DFT results

[r2SCAN+rVV10] initially bare Si(111), with adatoms and rest atoms (2×2), after adsorbing 5.2 H per nm², 1.53 nm² cell (remark: a rebuilt layer, which a real surface needn't reach; from a provisional projection): mean H-Si ICOHP (added H bonded to 1 Si) = -5.99 eV, mean H-Si bond order ICOBI (added H bonded to 1 Si) = 0.93
[r2SCAN+rVV10] initially clean NiSi(010) (Pnma setting, b the shortest axis) after adsorption of 21.3 H/nm², surface area of 1.13 nm² per cell (remark: a rebuilt layer, which a real surface needn't reach; from a provisional projection; the starting surface has a lower form): mean H-Si ICOHP (added H bonded to 1 Si) = -6.03 eV, mean H-Si bond order ICOBI (added H bonded to 1 Si) = 0.87
[r2SCAN+rVV10] 4H-SiC(0001), with one H on each top Si atom, after adsorbing 4.1 HF per nm², surface area of 0.98 nm² per cell (remark: a rebuilt layer, which a real surface needn't reach; from a provisional projection; on the hexagonally stacked one of this polytype's two terraces): mean H-Si ICOHP (added H bonded to 1 Si) = -6.25 eV, mean H-Si bond order ICOBI (added H bonded to 1 Si) = 0.85